rev-vdW-DF2//r²SCAN+rVV10 predicts that the reaction HF(g) → HF(surface, split or whole) on fluorinated monoclinic HfO2(-111) (restructured, F-bearing) after a surface uptake of 1.5 HF nm⁻² (cell area 1.31 nm²) (remark: not checked against measurements; a rebuilt layer, which a real surface needn't reach) has an average ΔE of reaction over the coverage range from zero to the present coverage of -1.21 eV and an interval-averaged reaction energy (coverage from 0.8/nm² to the current coverage) of -1.48 eV.
RPBE//r²SCAN+rVV10 gives the reaction HCl(g) → HCl(surface, split or whole) on initially bare tetragonal SrTiO3(001), SrO-ended, after adsorbing 7.4 HCl per nm² (1.21 nm² cell) (remark: not checked against measurements; a rebuilt layer, which a real surface needn't reach) an average ΔE of reaction over the coverage range from zero to the present coverage of -1.61 eV and an interval-averaged reaction energy (coverage from 5.0/nm² to the current coverage) of -1.28 eV.
rev-vdW-DF2//r²SCAN+rVV10 predicts that the reaction 1/2 S2(g) → S(surface) on initially bare Au(100), after adsorbing 3.0 S per nm² (1.34 nm² cell) (remark: r2SCAN+rVV10 missed its lab check) has an average ΔE of reaction over the coverage range from zero to the present coverage of -1.38 eV and an interval-averaged reaction energy (coverage from 0.7/nm² to the current coverage) of -1.40 eV.
r²SCAN+rVV10 predicts that the reaction O(g) → O(surface) on H-capped Ge(110) (H:Ge = 1:1 in the top layer) carrying 26.5 adsorbed O per nm² (cell area 1.36 nm²) (remark: this method missed its lab check on metals; a rebuilt layer, which a real surface needn't reach) has an average ΔE of reaction over the coverage range from zero to the present coverage of -5.47 eV.
RPBE//r²SCAN+rVV10 predicts that the reaction OH(surface) + 1/2 Br2(g) → Br(surface) + 1/2 O2(g) + 1/2 H2(g) on OH/NH-terminated β-Si3N4(0001) (6.0/6.0 per nm²) after swapping 4.0 OH per nm² for Br (cell area 1.50 nm²) (remark: not checked against measurements; the starting surface has a lower form) has an average ΔE of reaction over the coverage range from zero to the present coverage of 2.24 eV.
r²SCAN+rVV10 gives the reaction 1/2 H2(g) → H(surface) on initially bare Rh(100), after adsorbing 10.5 H per nm² (1.15 nm² cell) (remark: this method missed its lab check; its electronic state is in doubt; r2SCAN+rVV10's magnetism here may be an artefact) an average ΔE of reaction over the coverage range from zero to the present coverage of -0.63 eV and an interval-averaged reaction energy (coverage from 7.0/nm² to the current coverage) of -0.60 eV.
rev-vdW-DF2//r²SCAN+rVV10 predicts that the reaction H2O(g) → O(surface) + H2(g) on O-adsorbed Ir(100) (θ = 20.4 O/nm², initially adsorbate-free surface) (cell area 1.18 nm²) (remark: r2SCAN+rVV10 missed its lab check; a rebuilt layer, which a real surface needn't reach; r2SCAN+rVV10's magnetism here may be an artefact; this coverage is unstable against its neighbours, or a lower structure was missed) has an average ΔE of reaction over the coverage range from zero to the present coverage of 1.09 eV.
rev-vdW-DF2//r²SCAN+rVV10 gives the reaction H2O(g) → O(surface) + H2(g) on initially bare Si-Co-Si-trilayer-terminated CoSi2(111) after adsorption of 24.6 O per nm² (cell area 1.10 nm²) (remark: not checked against measurements; a rebuilt layer, which a real surface needn't reach; the slab may be too thin) an average ΔE of reaction over the coverage range from zero to the present coverage of -1.54 eV.
r²SCAN+rVV10 gives the reaction HF(g) → F(surface) + 1/2 H2(g) on silicon (111) surface, initially bare with a (2×2) adatom and rest-atom structure, with 2.6 × 10¹⁴ F atoms/cm² adsorbed (cell area 1.53 nm²) (remark: this method missed its lab check on metals; a rebuilt layer, which a real surface needn't reach) an average ΔE of reaction over the coverage range from zero to the present coverage of -2.12 eV.
(RPA+rSE)@PBEsol//r²SCAN+rVV10 predicts that the reaction HF(g) → HF(surface, split or whole) on 4H-SiC(000-1) with one H on each top C atom, after adsorbing 3.1 HF per nm² (cell area 0.98 nm²) (remark: r2SCAN+rVV10 missed its lab check on metals; a rebuilt layer, which a real surface needn't reach; on the hexagonally stacked one of this polytype's two terraces) has an average ΔE of reaction over the coverage range from zero to the present coverage of -1.34 eV.
rev-vdW-DF2//r²SCAN+rVV10 predicts that the reaction O(surface) + 2 HBr(g) → 2 Br(surface) + H2O(g) on (111)-oriented bixbyite Y2O3 with 3.1 oxygen atoms per nm² of its clean surface exchanged for bromine at 2 Br per O (cell area 1.94 nm²) (remark: not checked against measurements; a rebuilt layer, which a real surface needn't reach) has an average ΔE of reaction over the coverage range from zero to the present coverage of -2.85 eV and an interval-averaged reaction energy (coverage from 1.5/nm² to the current coverage) of -2.25 eV.
r²SCAN+rVV10 predicts that the reaction S(g) → S(surface) on initially bare Nb(110), after adsorbing 9.8 S per nm² (0.92 nm² cell) (remark: this method missed its lab check; a rebuilt layer, which a real surface needn't reach) has an average ΔE of reaction over the coverage range from zero to the present coverage of -6.16 eV.